Calculated properties

crystal; space group; method; result
CoNiP; Pnma, No. 62; r²SCAN; "plasma energy ħω_p 2.30 eV; Fermi velocity vF (rms) 2.62 ×10⁵ m/s; ρ0λ product 26.5 ×10⁻¹⁶ Ω m²; minimum unscreened plasma frequency 2.26 eV; max. plasma freq. 2.37 eV; ρλ along the most favorable axis 24.5 ×10⁻¹⁶ Ω m²"
Ba2SrIn2Bi4; C2/m; r2SCAN+rVV10; computed energy band gap 0.00 eV
NiSe₃SrU; Cmcm, No. 63; r²SCAN; "hole effective mass along the a axis 1.9 m0; m*h,b 2.2 m0; hole effective mass along the c axis 2.8 m0"
PtScSi₃; P2/m, No. 10; r²SCAN; "σ_abs/V for a small spherical nanoparticle in water at λ = 400–700 nm 13 μm²/μm³; σ_abs/V for a small spherical nanoparticle in water at λ = 700–1350 nm 5.6 μm²/μm³"
Na2LiGaP2; Cmce; r²SCAN; cell volume per atom 18.9 Å³ per atom
AsNaP₂Zn₄; R-3m, No. 166; r2SCAN shifted to the HSE06 gap; "computed excess of the optical onset over the energy gap 0.52 eV; direct absorption onset at α = 10 μm⁻¹ 2.30 eV; absorption coefficient at 589 nm from direct transitions 1.8 per μm; limiting efficiency of a 0.5-micrometre-thick solar cell based on the direct absorption spectrum 16.8 %"
Au₂BaS₆Te₂; P-1, No. 2; r2SCAN+rVV10 shifted to the HSE06 gap; "computed excess of the optical onset over the energy gap 0.16 eV; direct absorption onset at α = 10 μm⁻¹ 2.84 eV; absorption coefficient at 589 nm from direct transitions 0.00 per μm; limiting efficiency of a 0.5-micrometre-thick solar cell based on the direct absorption spectrum 7.7 %"
B₄BaPt₄; I4/m, No. 87; r²SCAN; DOS at EF with SOC 0.20 per eV per atom